Calculated properties

We ran DFT (PBE) on a neutral Ga antisite on the P site in ordered Ga₀.₅Al₀.₅P₀.₅Sb₀.₅ (R3m) (28 atoms/cell) and found that its density of states within about 0.4 eV of the Fermi level is 0.217 states/eV per atom.
When a (001) film of NiGe (≈9-Å-thick layer) is calculated with rev-vdW-DF2, the work function is 4.62 eV.